a free-standing (010) film of 8 cation layers cut from polar orthorhombic (Pca21) Hf0.5Zr0.5O2, polar axis c, Hf and Zr in alternate planes, in-plane lattice relaxed, with areas as cut, bare by HSE06 on r2SCAN+rVV10 geometries (remark: not checked against measurements; the k-mesh can miss a band edge) → ionisation potential averaged over the two faces 8.15 eV, electron affinity averaged over both surfaces 2.92 eV, calculated electronic band gap (counting any surface states) 5.24 eV
free-standing (001) slab of tetragonal (P42/nmc) HfO2 with 6 cation layers, orientation given for a 3.6 × 3.6 × 5.2 Å bulk cell, 1×2 slab cell, adsorbate-free by HSE06 on r2SCAN+rVV10 geometries (remark: not checked against measurements; it may have no barrier to the lower form; only metastable; the k-mesh can miss a band edge) → ionisation potential averaged over the two faces 8.42 eV, electron affinity averaged over both surfaces 3.06 eV, calculated electronic band gap (counting any surface states) 5.36 eV
freestanding ZrO2 membrane with (-101) faces and 8 cation layers, derived from the monoclinic P21/c polymorph, equilibrium in-plane lattice, per-area values based on the as-cut area, adsorbate-free by HSE06 on r2SCAN+rVV10 geometries (remark: not checked against measurements; the k-mesh can miss a band edge) → ionisation potential averaged over the two faces 7.58 eV, electron affinity averaged over both surfaces 2.08 eV, calculated electronic band gap (counting any surface states) 5.50 eV
freestanding TiO2 thin film with (001) surfaces and 10 cation layers derived from the orthorhombic α-PbO2-type structure (Pbcn), indices defined for lattice constants 4.5, 5.5, 4.9 Å, nothing adsorbed by r2SCAN+rVV10 (remark: not checked against measurements; the k-mesh can miss a band edge) → ionisation potential averaged over the two faces 7.26 eV, electron affinity averaged over both surfaces 4.34 eV, calculated electronic band gap (counting any surface states) 2.92 eV